Simulation summary

The H_i–Al_Sc complex in cubic scandium sesquioxide [Ia-3] (net charge +1, on the scandium lattice site with 6 Sc–O bonds of 2.12 Å) was studied in r2SCAN meta-GGA (remark: such values missed their lab check, which had only other elements), where its initial-state Sc 2p core-level shift ΔEB with respect to the perfect crystal for the atom at 2.7 Å from the defect centre equals 0.31 eV, its initial-state Sc 2p core-level shift ΔEB with respect to the perfect crystal for the atom at 2.8 Å from the defect centre equals 0.24 eV, its initial-state Sc 2p core-level shift ΔEB with respect to the perfect crystal for the atom at 3.0 Å from the defect centre equals 0.28 eV, its initial-state Sc 2p core-level binding-energy shift relative to the perfect crystal (single atom 3.1 Å from the defect center, lower value of the 2 inequivalent sites at that distance) equals 0.28 eV, its initial-state ΔEB(Sc 2p) w.r.t. perfect crystal (one atom at r = 3.1 Å from defect center, higher-valued of 2 site types at this r) equals 0.51 eV and its initial-state Sc 2p core-level shift ΔEB with respect to the perfect crystal for the atom at 3.9 Å from the defect centre equals 0.28 eV.